Calculated properties

formula	space group	case	functional	result
ordered Hf0.5Zr0.25Ti0.25O2	P2	under biaxial strain of +2% in the (001) plane	GGA-PBEsol	calculated minimum direct energy gap 2.794 eV
KPb2	Fd-3m	-	GGA-PBEsol	polycrystalline shear modulus in the Voigt-Reuss-Hill approximation 6.49 GPa; isotropic Young's modulus in the Voigt–Reuss–Hill (VRH) scheme 17.90 GPa; c11 30.88 GPa; c12 21.64 GPa; c44 8.15 GPa; Poisson's ratio (Voigt–Reuss–Hill average) 0.379